compound, symmetry, functional, ρ [g/cm3], average nearest-neighbor distance [angstrom], lattice parameter a [angstrom], unit-cell edge length c [angstrom], mean interatomic distance between gallium and its 3 nearest neighbouring atoms [angstrom], mean interatomic distance between aluminum and its 3 nearest neighbouring atoms [angstrom]
Al2GaB3N3As3, P-62m, PBE+D3(BJ), 3.796, 1.882, 5.663, 6.660, 1.931, 1.867